Within rev-vdW-DF2, an ordered monolayer of the sulfonic acid C8H18O3S (R-SO3H → RSO3* + ½ H2, R = octyl) on pristine TiN(100) (remark: not checked against measurements; a small difference, which magnifies errors) is found to have a reaction energy per additional molecule as coverage goes from 3.20 to 3.74 nm⁻² (negative if favourable) of -2.6 eV and a reaction energy per additional molecule as coverage goes from 3.74 to 4.48 nm⁻² (negative if favourable) of -3.4 eV.
An ordered monolayer of the thiol C12H23F3S (R-SH → RS* + ½ H2, R = 12,12,12-trifluorododecyl) on clean Ta(110) was studied in optB88-vdW on rev-vdW-DF2 geometries (remark: not checked against measurements; a small difference, which magnifies errors), where its reaction energy per additional molecule as coverage goes from 3.26 to 3.72 nm⁻² (negative if favourable) equals -3.2 eV and its reaction energy per additional molecule as coverage goes from 3.72 to 4.35 nm⁻² (negative if favourable) equals -3.8 eV.